Calculated properties

r2SCAN gives Cu2Mg2Zn in #15 a Cu quadrupolar coupling constant C_Q (absolute value) of 21.9 MHz, a frequency of the uppermost Cu NQR line of 12.0 MHz, a V_zz at the Zn nucleus of -4.37 ×10²¹ V/m², a η of the EFG at Zn of 0.36, a Zn quadrupolar coupling constant C_Q (absolute value) of 12.9 MHz and a frequency of the uppermost Zn NQR line of 3.77 MHz.

r2SCAN predicts that Ba2Ag2NiO2Se2 in I4/mmm has an O quadrupolar coupling constant C_Q (absolute value) of 5.85 MHz, a frequency of the uppermost O NQR line of 1.73 MHz, a V_zz at the Se nucleus of 15.7 ×10²¹ V/m² and a η of the EFG at Se of 0.00.

r2SCAN gives Ca2Pt5Be4 in Fmmm a Be quadrupolar coupling constant C_Q (absolute value) of 0.607 MHz and a frequency of the uppermost Be NQR line of 0.330 MHz.

r2SCAN+U gives Ba3Cr2O9Zr in #5 a Zr quadrupolar coupling constant C_Q (absolute value) of 8.26 MHz and a frequency of the uppermost Zr NQR line of 2.42 MHz.

r2SCAN predicts that TaNb3Ru2 in Cmmm has a Ru quadrupolar coupling constant C_Q (absolute value) of 49.2 MHz and a frequency of the uppermost Ru NQR line of 14.7 MHz.

r2SCAN gives As2NbV in #62 a V quadrupolar coupling constant C_Q (absolute value) of 2.92 MHz and a frequency of the uppermost V NQR line of 0.625 MHz.

r2SCAN gives AlNiY4 in #216 an Al quadrupolar coupling constant C_Q (absolute value) of 4.14 MHz and a frequency of the uppermost Al NQR line of 1.24 MHz.

r2SCAN predicts that Ca2Rh3AlSi4 in P-4m2 has an Al quadrupolar coupling constant C_Q (absolute value) of 1.75 MHz and a frequency of the uppermost Al NQR line of 0.525 MHz.